r²SCAN+rVV10 shifted to the HSE06 gap gives Pb2KBr5 (space group I4/mcm) a direct-transition absorption onset at α = 1 × 10⁴ cm⁻¹ of 4.06 eV, a calculated optical absorption onset relative to Eg of 0.28 eV, a direct-transition absorption onset at α = 10 × 10⁴ cm⁻¹ of 4.24 eV, a direct-transition absorption coefficient α(589 nm) of 0.00 per μm and a theoretical maximum power conversion efficiency of a 0.5 μm thick solar cell from direct absorption of 0.0 %.
r²SCAN shifted to the HSE06 gap + spin-orbit coupling predicts that CsKTl2I4 (space group P2/m) has a direct-transition absorption onset at α = 1 × 10⁴ cm⁻¹ of 3.44 eV, a calculated optical absorption onset relative to Eg of 0.19 eV, a direct-transition absorption onset at α = 10 × 10⁴ cm⁻¹ of 3.90 eV, a direct-transition absorption coefficient α(589 nm) of 0.00 per μm and a theoretical maximum power conversion efficiency of a 0.5 μm thick solar cell from direct absorption of 1.7 %.